Relaxed structures from a DFT study of these cases:
- N on O's site with added F near the interface of amorphous HfO2 on amorphous In2O3
- N on O's site near the interface of amorphous HfO2 on amorphous In2O3

They can include metastable forms and reference structures, such as a clean host or a free molecule. Learned potentials proposed many of the starting structures, and made any amorphous part.

A periodic cell (Hf40In52O158), relaxed in r2SCAN:
250
Lattice="11 0 0 0 11 0 0 0 26.2338" pbc="T T T"
O 9.54 6.856 0.181
Hf 7.795 8.047 0.233
In 2.086 5.404 0.34
O 5.91 9.4 0.262
Hf 5.912 5.236 0.386
O 4.139 6.224 0.357
O 0.012 4.45 0.463
O 1.177 0.761 0.61
In 9.839 0.124 0.656
O 7.82 1.005 0.79
In 4.268 8.19 0.952
O 2.744 3.503 1.107
O 2.548 9.418 1.166
In 5.989 0.2 1.55
O 8.64 9.435 1.454
O 6.856 6.879 1.587
O 3.982 1.094 1.66
In 0.8 2.753 1.692
In 0.634 8.396 1.764
O 10.047 1.636 2.126
In 10.255 5.609 2.108
O 1.634 6.56 2.083
In 8.14 2.688 2.231
O 5.512 4.537 2.209
In 2.38 0.086 2.564
O 6.209 1.966 2.732
O 8.481 4.681 2.675
In 4.245 2.932 2.905
O 4.476 7.582 2.983
O 10.21 7.471 3.137
O 0.409 4.262 3.18
O 0.639 9.991 3.183
In 6.831 5.785 3.37
In 8.246 8.994 3.406
O 6.3 10.108 3.432
O 1.602 1.823 3.501
In 2.974 6.271 3.645
In 10.534 0.954 4.165
O 8.395 2.012 4.243
O 3.317 4.346 4.372
O 7.902 7.297 4.532
In 4.8 8.937 4.542
O 3.248 10.333 4.467
O 9.154 10.405 4.569
In 6.562 1.051 4.676
O 4.505 1.916 4.825
In 1.273 3.632 4.955
In 1.332 9.32 5.101
O 6.275 5.01 5.192
In 10.154 6.809 5.179
O 2.588 7.611 5.241
O 10.579 2.5 5.593
O 0.994 0.206 5.876
In 8.645 3.312 5.885
O 0.764 5.549 5.952
In 3.058 0.92 6.09
In 4.917 3.67 6.056
O 9.009 5.39 6.22
O 5.41 7.851 6.155
O 10.639 8.61 6.255
O 6.7 10.729 6.337
O 6.769 2.551 6.406
In 7.075 6.492 6.423
In 8.773 9.979 6.534
O 1.92 2.652 6.767
In 2.54 6.409 7.022
O 7.899 8.256 7.405
O 4.166 10.451 7.437
O 4.192 5.107 7.473
In 0.154 1.479 7.574
O 4.308 2.135 7.587
In 5.914 9.175 7.727
In 10.594 4.973 7.799
O 9.335 0.39 7.9
O 9.558 3.159 7.887
In 6.179 1.227 7.962
In 0.239 8.909 8.36
O 1.607 4.983 8.496
O 7.369 5.531 8.52
O 1.931 7.696 8.526
O 3.504 9.614 8.461
In 2.878 3.329 8.606
O 10.373 6.9 8.612
O 1.014 10.791 8.643
O 5.502 7.649 9.058
In 8.437 7.343 9.204
O 6.738 10.587 9.183
In 5.405 5.553 9.263
O 6.548 2.623 9.441
O 1.316 2.203 9.57
In 8.324 3.713 9.555
O 3.865 10.095 9.765
In 8.647 0.06 9.927
O 9.66 9.191 9.859
In 1.168 6.352 10.016
O 10.143 4.703 10.104
O 4.112 4.127 10.17
In 2.062 0.284 10.392
O 9.273 1.928 10.774
In 4.871 8.299 10.886
In 5.306 2.57 11.139
In 0.15 3.1 11.064
O 7.682 7.619 11.075
O 2.955 7.333 11.225
O 3.488 1.501 11.415
O 7.332 4.242 11.432
O 5.372 6.222 11.391
O 1.507 4.826 11.611
O 0.236 7.355 11.583
In 3.541 5.331 11.936
In 9.41 8.4 11.946
In 1.696 8.91 11.972
O 8.632 10.386 12.176
O 6.59 1.382 12.251
In 7.263 6.071 12.425
In 8.209 2.737 12.55
O 0.774 1.635 12.714
O 5.531 8.933 12.794
In 10.895 5.658 12.888
O 4.527 3.609 12.995
O 10.136 3.74 12.951
In 10.343 0.119 13.23
In 2.851 2.305 13.226
In 6.746 10.564 13.164
O 9.125 6.737 13.313
O 10.758 9.119 13.537
O 2.956 8.931 13.676
O 3.725 5.876 14.014
O 9.151 1.615 14.087
O 1.595 3.816 14.239
O 6.226 6.293 14.244
O 7.137 3.573 14.313
Hf 4.499 7.805 14.365
O 3.642 0.981 14.632
Hf 0.018 2.67 14.655
O 0.59 6.383 14.746
Hf 5.31 4.348 14.809
In 2.194 10.428 14.878
O 6.846 0.37 15.138
O 0.443 0.573 15.131
O 8.347 8.755 15.068
Hf 10.352 8.021 15.293
Hf 2.278 5.502 15.485
O 5.774 8.507 15.623
Hf 7.874 2.256 15.716
O 9.608 3.644 15.743
O 1.13 8.861 15.799
O 3.57 3.904 15.915
Hf 7.157 7.136 16.103
O 3.282 7.195 16.124
Hf 4.853 0.646 16.299
O 5.835 2.625 16.325
O 9.185 6.505 16.285
O 3.605 9.985 16.447
O 5.899 5.437 16.525
O 9.128 0.852 16.623
O 0.872 2.471 16.628
Hf 8.046 10.111 16.562
O 9.959 9.31 16.996
Hf 2.375 8.566 17.338
Hf 0.061 0.797 17.435
Hf 9.298 4.793 17.368
O 1.723 5.082 17.377
O 6.273 10.852 17.53
O 7.978 3.233 17.575
O 7.423 8.431 17.618
O 3.634 1.297 17.735
Hf 2.543 3.149 17.683
Hf 6.215 4.106 17.971
O 0.723 7.462 18.099
O 1.308 10.331 18.098
O 7.627 5.659 18.301
O 4.353 3.655 18.526
O 10.59 4.485 18.811
O 8.523 10.283 18.873
O 1.458 1.686 18.976
Hf 10.209 8.688 18.955
O 10.037 1.578 19.057
Hf 6.562 9.7 19.147
O 3.167 9.037 19.234
Hf 1.224 5.843 19.331
Hf 2.886 0.153 19.4
O 5.814 7.906 19.48
O 2.107 3.901 19.648
O 3.162 6.257 19.59
O 9.067 7.328 19.844
O 4.951 10.758 19.913
Hf 0.213 2.95 20.134
O 6.157 4.453 20.088
Hf 7.166 6.434 20.179
O 10.552 10.011 20.409
Hf 8.95 0.581 20.472
Hf 4.117 3.715 20.515
Hf 4.029 7.667 20.535
O 7.237 1.808 20.637
O 0.507 7.53 20.587
O 3.684 1.743 20.787
O 7.193 10.265 21.091
O 0.294 4.963 21.188
O 8.459 5.165 21.244
O 1.989 10.771 21.258
O 9.607 2.489 21.379
Hf 5.635 0.805 21.516
O 5.492 6.587 21.471
Hf 7.482 3.519 21.837
Hf 9.908 6.575 21.806
Hf 0.909 9.129 21.803
O 1.106 2.478 22.003
O 3.205 4.7 21.988
O 7.829 7.604 21.994
O 2.813 8.107 22.082
O 5.399 2.872 22.158
O 9.328 0.144 22.443
O 10.068 8.527 22.659
Hf 2.541 1.112 22.833
O 4.314 10.953 22.756
Hf 8.084 9.546 22.919
Hf 1.339 4.449 22.97
O 6.501 4.789 23.212
O 0.747 6.506 23.18
Hf 10.264 1.788 23.319
Hf 6.447 6.823 23.339
O 8.269 2.807 23.54
O 6.843 0.33 23.591
Hf 4.482 4.374 23.621
O 6.184 8.858 23.614
O 3.054 2.805 23.845
O 9.318 6.225 23.807
O 4.514 6.454 23.818
O 0.888 0.589 23.86
O 1.21 9.022 23.884
O 10.822 3.66 24.029
Hf 2.658 7.316 24.021
O 2.537 5.187 24.484
Hf 5.132 10.351 24.552
Hf 10.534 7.786 24.684
O 8.662 8.902 24.787
O 3.25 0.426 24.891
O 3.576 8.889 25.038
O 9.416 1.157 25.082
Hf 7.47 1.818 25.149
In 9.403 4.716 25.265
O 6.845 6.575 25.33
O 5.04 3.784 25.482
Hf 1.779 10.209 25.521
O 5.596 1.062 25.682
O 1.316 7.231 25.682
In 3.681 2.166 25.982
O 7.741 3.728 26.156
O 10.932 9.402 26.219
